DFT (r2SCAN) gives Ti2MoRu in Fm-3m an average C_abs/V of a small sphere in water (λ = 700–1350 nm) of 5.5 μm² per μm³ and an average C_abs/V of a small sphere in water (λ = 400–700 nm) of 9.8 μm² per μm³.

DFT (r2SCAN) gives Li2MgB2 in R-3m a logarithmic average phonon frequency ω_log in r2SCAN of 45.0 meV, a clean-limit London penetration depth (r2SCAN) of 46 nm, a coherence length ξ of the defect-free superconductor calculated with the r2SCAN functional of 453 nm, a superconducting gap variation over the Fermi surface (r2SCAN) of 260 % and a λep⟨(ħω)²⟩ with the r²SCAN functional of 1718 meV².